First-principles data

[r2SCAN] low-density a-InGaZnO4 (ρ = 5.53 g/cm³), Zn atom (bonded to 4 O; 3.62 Å from the defect) at an O vacancy (charge 0; the missing O was bonded to 2 In and 1 Ga; nearest metals Ga at 1.2 Å, In at 1.8 Å, In at 2.6 Å, Ga at 3.3 Å and Zn at 3.6 Å) (remark: not checked against measurements; a learned potential made the glass; with the core hole its sign may differ): initial-state ΔBE(Zn 1s) vs. the Zn mean in the defect-free film = -0.58 eV, Zn 1s binding energy shift in the initial-state approximation, relative to the same atom without the defect = -0.16 eV